Computed values

rMS-RPBEl run on In₅Ag [P4/mmm], (110) facet, film 6.9 angstroms in thickness (remark: doubtful: it includes the strain energy of another functional's geometry) finished: surface formation energy = 0.4 J m⁻²
r²SCAN run on Cr₃N [P6₃22], (112̄0) facet, film 11.5 angstroms in thickness finished: surface formation energy = 3.0 J m⁻²
r²SCAN run on In₆Ir₄Sr [I4̄2m], (001) facet, film 15.0 angstroms in thickness finished: surface formation energy = 1.4 J m⁻²
HSE run on GaIn₂Ba [Amm2], (010) facet, film 12.6 angstroms in thickness (remark: doubtful: it includes the strain energy of another functional's geometry) finished: surface formation energy = 0.4 J m⁻²